Calculated properties

trigonal VSiC2 in No. 156, same cell size and shape as NbSiC2 / DFT-PBEsol (remark: doubtful) / density of states N(E) averaged over approximately EF ± 0.2 eV 0.523 states/eV per atom / spin polarization ratio near the Fermi energy 5.00 %
Zr2NiZnGe2 in Immm, -1.6% biaxial strain in the (010) plane / DFT-PBE / density of states N(E) averaged over approximately EF ± 0.2 eV 0.431 states/eV per atom / strain energy per atom 6.936 meV atom⁻¹ / average in-plane stress (tensile positive) -4.058 GPa
tetragonal MgCdCu2O4 in No. 99 / DFT-r2SCAN / density of states N(E) averaged over approximately EF ± 0.2 eV 0.225 states/eV per atom
NaAlSi in P4/nmm, +2.25% biaxial strain in the (001) plane / DFT-r2SCAN / density of states N(E) averaged over approximately EF ± 0.2 eV 0.124 states/eV per atom / strain energy per atom 6.760 meV atom⁻¹ / average in-plane stress (tensile positive) 2.278 GPa